Simulation summary

Crystal, Space group, Case, Functional, Unpaired electrons (charge +1), Unpaired electrons (charge 0)
Cd4ZnSe5, R3m, Fe on Zn's site, r2SCAN+rVV10 with HSE06 band edges, 5, 4